First-principles data

Calculations on Co8 Sc4 Ti1 Zr3 (space group Pm$\bar{3}$m, cubic) with r²SCAN (remark: doubtful) yield a mixing energy relative to ScTiCo$_{2}$ and ScZrCo$_{2}$ in the Fm$\bar{3}$m structure of 7.135 meV per atom, an isotropic Poisson ratio (VRH) of 0.244, a polycrystalline longitudinal sound velocity of 5.860 km s⁻¹, a polycrystalline transverse sound velocity of 3.408 km s⁻¹ and a Debye temperature Θ$_{D}$ from the average sound velocity of 450.6 K.
Calculations on Co4 Sc2 Ti1 Zr1 (space group P4/mmm, tetragonal) with PBEsol yield a mixing energy relative to ScTiCo$_{2}$ and ScZrCo$_{2}$ in the Fm$\bar{3}$m structure of 9.300 meV per atom.